Task: estimate the HSE06 hybrid DFT result for the random-alloy phase of (Ga₀.₉₅₈₅Co₀.₀₄₁₅)₂O₃ (C2/m).
Answer: calculated band gap 4.2 eV

Task: estimate the r2SCAN+rVV10 with HSE06 band edges result for Pd vacancy in PdGeO4 (C2/m).
Answer: zero phonon line (electron capture at charge +1) 1.92 eV and relaxation energy (electron capture at charge +1) 1.40 eV